Simulation summary

## magnesium orthostannate in Pbam, no. 55
SevenNet-0 (machine-learned potential) results
formation energy: -2.3 eV/atom

## SnGeSSe in Pmc21
PBEsol results
formation energy: -0.4 eV/atom

## Hg$_{2}$PBr in R3m, no. 160
LDA results
formation energy: -0.2 eV/atom

## ordered Si$_{1.5}$Ge$_{1.5}$N$_{4}$ in Pm, no. 6
revPBE+D3(BJ) results
formation energy: -0.6 eV/atom

## boron nitride in Fmm2, no. 42
MACE-MPA-0 (machine-learned potential) results
remark: doubtful: it includes the strain energy of another functional's geometry
formation energy: -1.3 eV/atom
measured: BN (phase not stated): formation enthalpy -254.1 kJ/mol (298 K)

## ordered Ge$_{0.5}$SiSn$_{0.5}$C in P3m1, no. 156
PET-OMAD-S (machine-learned potential) results
formation energy: 0.4 eV/atom

## rutile iridium(IV) oxide
optB86b-vdW results
remark: doubtful: it includes the strain energy of another functional's geometry
formation energy: -1.0 eV/atom
measured: formation enthalpy -241.5 kJ/mol, or -0.8343 eV/atom (298 K)

## Ta$_{4}$Cr$_{3}$WN$_{8}$ in P$\bar{6}$m2, no. 187
PBEsol results
formation energy: -0.9 eV/atom

## ordered In$_{0.5}$Ga$_{0.5}$P$_{0.25}$As$_{0.5}$Sb$_{0.25}$ in Pmm2, no. 25
PBEsol results
formation energy: -0.2 eV/atom

## Cu$_{6}$AsPS$_{8}$ in Pm, no. 6
PBE results
formation energy: -0.2 eV/atom

## Al5PAs4 in I-4
SevenNet-0 (machine-learned potential) results
formation energy: -0.5 eV/atom

## ordered MgCd$_{0.5}$Zn$_{0.5}$SO in Pm, no. 6
WC results
remark: doubtful: it includes the strain energy of another functional's geometry
formation energy: -1.5 eV/atom

## CsCl-type CoFe
revPBE results
remark: doubtful: it includes the strain energy of another functional's geometry
formation energy: -0.1 eV/atom

## Hf$_{6}$NbN$_{7}$ in R$\bar{3}$m, no. 166
PBE results
formation energy: -1.7 eV/atom

## La$_{2}$Ni$_{5}$Cu$_{5}$ in Amm2, no. 38
optB88-vdW results
remark: doubtful: it includes the strain energy of another functional's geometry
formation energy: -0.3 eV/atom

## ordered Si$_{0.5}$Sn$_{0.125}$Ge$_{0.375}$ in P$\bar{4}$3m, no. 215
r²SCAN results
formation energy: 0.1 eV/atom

## ordered CdS$_{0.75}$Te$_{0.25}$ in Amm2, no. 38
PBE results
formation energy: -0.6 eV/atom

## InGa3Al4O12 in R3
PBEsol results
formation energy: -2.5 eV/atom

## ordered Mg$_{0.5}$Zn$_{0.5}$Sn$_{0.5}$Ge$_{0.5}$O$_{3}$ in R3, no. 146
PBE results
remark: doubtful: it includes the strain energy of another functional's geometry
formation energy: -1.8 eV/atom

## Ge5SiN8 in I-4
PBEsol results
formation energy: -0.3 eV/atom

## Ca$_{2}$GaSn in Amm2, no. 38
PBEsol results
formation energy: -0.6 eV/atom

## HfPdSi in Pnma, no. 62
PBE results
formation energy: -1.0 eV/atom

## ordered ZrS$_{0.5}$SeTe$_{0.5}$ in Pm, no. 6, nanosheet, number of layers: 1
vdW-DF-C09 results
remark: doubtful: it includes the strain energy of another functional's geometry
formation energy: -1.3 eV/atom

## ordered CdS$_{0.25}$Te$_{0.5}$Se$_{0.25}$ in Pmm2, no. 25
PET-OMat-S+D3(BJ) (machine-learned potential) results
formation energy: -0.5 eV/atom

## alpha-titanous chloride in R$\bar{3}$, no. 148
LDA results
remark: doubtful: it includes the strain energy of another functional's geometry
formation energy: -1.8 eV/atom
measured: formation enthalpy -691 kJ/mol (α, BiI3 type)

## InAlO$_{3}$ in R3, no. 146
LDA results
remark: doubtful: it includes the strain energy of another functional's geometry
formation energy: -2.5 eV/atom

## ZrTaS$_{4}$ in P2/m, no. 10
PBE results
remark: doubtful: it includes the strain energy of another functional's geometry
formation energy: -1.3 eV/atom

## Zr$_{2}$CSn MAX phase
PET-MAD-S 1.6 (machine-learned potential) results
formation energy: -0.9 eV/atom

## Au$_{3}$CuBi$_{2}$In$_{2}$Sn in P3m1, no. 156
PBE results
formation energy: -0.1 eV/atom

## δ-H$_{4}$NBr
PBE+D3(BJ) results
remark: doubtful: it includes the strain energy of another functional's geometry
formation energy: -0.6 eV/atom
measured: H4NBr (solid, Pm-3m): formation enthalpy -270.8 kJ/mol (298 K)

## β-tridymite SiO2 in P63/mmc
LDA results
formation energy: -3.0 eV/atom
measured: SiO2 (phase not stated): formation enthalpy -910.9 kJ/mol (298 K)

## CoIrNi$_{2}$Si$_{4}$ in P2$_{1}$/m, no. 11
PBE results
formation energy: -0.6 eV/atom